Simulation summary

| Formula | Symmetry | Method | Result |
|---|---|---|---|
| ScInSb2B3N3Te6 | P3 | HSE06 with spin-orbit coupling | overall uniaxial spin fraction at the conduction band minimum in HSE06 50 %; HSE06 lowest direct band gap minus fundamental band gap, both including spin–orbit coupling 0.00 eV; valley splitting energy at the top of the valence band with the HSE06 hybrid functional 0.000 meV; HSE06 Rashba fraction of the CBM spin texture 100 %; Rashba contribution to the spin texture at the valence band edge (HSE06) 0.00 % |
| Ge3As2Te6 | Cm | HSE06 with spin-orbit coupling | overall uniaxial spin fraction at the conduction band minimum in HSE06 81 %; valley splitting energy at the top of the valence band with the HSE06 hybrid functional 82 meV; HSE06 lowest direct band gap minus fundamental band gap, both including spin–orbit coupling 0.26 eV |
| Bi2C3O9 | Cm, #8 | HSE06 with spin-orbit coupling | overall uniaxial spin fraction at the conduction band minimum in HSE06 68 %; valley splitting energy at the top of the valence band with the HSE06 hybrid functional 3 meV; HSE06 lowest direct band gap minus fundamental band gap, both including spin–orbit coupling 0.09 eV |